r2SCAN+rVV10 predicts that Pnna BiNbO4(010) on I4/mcm Ba3SiO5(110) has a W_sep of 1.52 J/m^2, a shortest interatomic distance across the interface of 2.02 Å and an interface dipole Δ of 1.25 eV. r2SCAN+rVV10 gives Pt (110) grown on MoGe2 (001) a W_sep of 4.47 J/m^2, a shortest interatomic distance across the interface of 2.38 Å and a CPD of 1.16 eV.